At the r2SCAN+D3(BJ) level, VNCl<sub>4</sub> [P-1] shows an a of 5.890 Å, a unit-cell edge length b of 7.069 Å and a c-axis lattice parameter of 7.616 Å. According to N12, a Co<sub>Pt</sub> center in PtZn<sub>3</sub> [Pmmn] (1 out of 8) has a D(E) averaged from about 0.4 eV below to about 0.4 eV above E<sub>F</sub> of 0.316 states/eV per atom. At the PBEsol level, Mg<sub>4</sub>Zn<sub>4</sub>S<sub>3</sub>O<sub>2</sub>SeTe<sub>2</sub> [Pmm2] shows a D(E) averaged from about 0.4 eV below to about 0.4 eV above E<sub>F</sub> of 0.086 states/eV per atom. According to r2SCAN, a (100)-oriented surface of Hf<sub>4</sub>RhPd [Cmmm] (thickness t = 6.9 Å) has a vacuum work function of 3.9 eV.